First-principles data

| compound | symmetry | case | functional | mean B–N distance (defect B to 4 N neighbours) [Å] | net spin magnetic moment [μB] |
|---|---|---|---|---|---|
| wurtzite AlN | P63mc | B on Al's site next to Hf on Al's site, charge +1, C1 symmetry | r2SCAN | 1.672 | 0 |